First-principles data

Task: estimate the DFT (PBEsol) result for CuMoO4 [Cmcm].
Answer: lowest optical phonon frequency at Γ (imaginary shown as negative) 62.92 cm^-1

Task: estimate the MACE-MPA-0 (machine-learned potential) result for WRh2 [I4/mmm].
Answer: lowest optical phonon frequency at Γ (imaginary shown as negative) 118.2 cm^-1

Task: estimate the HSE06 hybrid DFT result for YRh2GeP [I4mm].
Answer: lowest optical phonon frequency at Γ (imaginary shown as negative) 129.1 cm^-1

Task: estimate the Stillinger-Weber (force field) result for Cd3Zn2STe4 [R3m].
Answer: lowest optical phonon frequency at Γ (imaginary shown as negative) 32.44 cm^-1

Task: estimate the MACE-MPA-0 (machine-learned potential) result for CdZnSnO4 [Pmma].
Answer: lowest optical phonon frequency at Γ (imaginary shown as negative) 50.18 cm^-1

Task: estimate the WC result for K5AgO2Po [P4/mmm].
Answer: lowest optical phonon frequency at Γ (imaginary shown as negative) 58.90 cm^-1

Task: estimate the DFT (PBEsol) result for La3Hg2Sn4 [C2/m].
Answer: lowest optical phonon frequency at Γ (imaginary shown as negative) 47.78 cm^-1

Task: estimate the MACE-MPA-0 (machine-learned potential) result for FeNiAl2 [P4/mmm].
Answer: lowest optical phonon frequency at Γ (imaginary shown as negative) 169.4 cm^-1

Q: What does PET-OMat-S (machine-learned potential) give for Ti2MoCu [Fm-3m]?
A: The lowest optical phonon frequency at Γ (imaginary shown as negative) is 179.4 cm^-1.

Q: What does SevenNet-0 (machine-learned potential) give for Pt7In3 [C2/m]?
A: The lowest optical phonon frequency at Γ (imaginary shown as negative) is 37.17 cm^-1.

Q: What does SevenNet-0 (machine-learned potential) give for Mn3SnGe2 [P6/mmm]?
A: The lowest optical phonon frequency at Γ (imaginary shown as negative) is 57.34 cm^-1.

Q: What does DFT (PBEsol) give for In3GaP3Bi [Cm]?
A: The lowest optical phonon frequency at Γ (imaginary shown as negative) is 18.92 cm^-1, the reflectance (589 nm) is 40.55 %, the n at 589 nm is 4.050, the extinction coefficient at 589 nm is 1.321, the n at 193 nm is 0.969 and the extinction coefficient at 193 nm is 2.312.

Q: What does MACE-MPA-0 (machine-learned potential) give for CuNi5Zn2 [I4/mmm]?
A: The lowest optical phonon frequency at Γ (imaginary shown as negative) is 96.08 cm^-1.

Task: estimate the r2SCAN meta-GGA result for UNi5 [F-43m] (+3% biaxial strain in the (111) plane).
Answer: lowest optical phonon frequency at Γ (imaginary shown as negative) 78.90 cm^-1

Q: What does SevenNet-l3i5 (machine-learned potential) give for Cd7HgS7Se [R3m]?
A: The lowest optical phonon frequency at Γ (imaginary shown as negative) is 17.20 cm^-1.

Task: estimate the rVV10 result for C6H8Cl2N2Ni [P2/c] (at 4.5 GPa).
Answer: lowest optical phonon frequency at Γ (imaginary shown as negative) -27.55 cm^-1

Q: What does SevenNet-l3i5 (machine-learned potential) give for Na3RuF7 [Cm]?
A: The lowest optical phonon frequency at Γ (imaginary shown as negative) is 48.79 cm^-1.

Task: estimate the DFT (PBEsol) result for PtCo2Pd [P3m1].
Answer: lowest optical phonon frequency at Γ (imaginary shown as negative) 64.05 cm^-1

Q: What does r2SCAN meta-GGA give for MgAg5Al4 [P4/mmm] (remark: doubtful: it relaxed to a cell whose proportions differ from the given one's by over 8%)?
A: The lowest optical phonon frequency at Γ (imaginary shown as negative) is 50.40 cm^-1.

Task: estimate the PET-OMAD-S (machine-learned potential) result for Nb5Pd [P4/mmm].
Answer: lowest optical phonon frequency at Γ (imaginary shown as negative) 65.58 cm^-1

Task: estimate the PET-MAD-S 1.6 (machine-learned potential) result for Al4NP2Sb [Pmm2].
Answer: lowest optical phonon frequency at Γ (imaginary shown as negative) 76.64 cm^-1

Q: What does r2SCAN meta-GGA give for AlYCu2 [Fm-3m]?
A: The lowest optical phonon frequency at Γ (imaginary shown as negative) is 109.2 cm^-1.

Task: estimate the SevenNet-0 (machine-learned potential) result for BaTi2SnO6 [P4/mmm].
Answer: lowest optical phonon frequency at Γ (imaginary shown as negative) -212.5 cm^-1

Task: estimate the SevenNet-l3i5 (machine-learned potential) result for CaPtN [P4_2/mmc].
Answer: lowest optical phonon frequency at Γ (imaginary shown as negative) 59.24 cm^-1

Q: What does DFT (PBEsol) give for NiPdGe2 [P21/m]?
A: The lowest optical phonon frequency at Γ (imaginary shown as negative) is 97.13 cm^-1.

Q: What does PET-OMat-S (machine-learned potential) give for V2Ni [I4/mmm]?
A: The lowest optical phonon frequency at Γ (imaginary shown as negative) is 176.6 cm^-1.

Q: What does SevenNet-0 (machine-learned potential) give for Ru2Co3Ni2 [R3m] (remark: not the ground state)?
A: The lowest optical phonon frequency at Γ (imaginary shown as negative) is 39.80 cm^-1.

Task: estimate the PET-OMat-S (machine-learned potential) result for CsKZn2As2 [P-3m1].
Answer: lowest optical phonon frequency at Γ (imaginary shown as negative) 41.45 cm^-1

Task: estimate the DFT (PBEsol) result for La2AgAuIn4 [Amm2].
Answer: lowest optical phonon frequency at Γ (imaginary shown as negative) 55.33 cm^-1

Task: estimate the DFT (PBEsol) result for NaIn4I5 [R-3m].
Answer: lowest optical phonon frequency at Γ (imaginary shown as negative) 25.46 cm^-1

Task: estimate the MACE-MPA-0 (machine-learned potential) result for Mg5Ni6Al [Immm].
Answer: lowest optical phonon frequency at Γ (imaginary shown as negative) 81.20 cm^-1

Q: What does SevenNet-l3i5 (machine-learned potential) give for Hg2Zn6SeSTe6 [Cm]?
A: The lowest optical phonon frequency at Γ (imaginary shown as negative) is 24.18 cm^-1.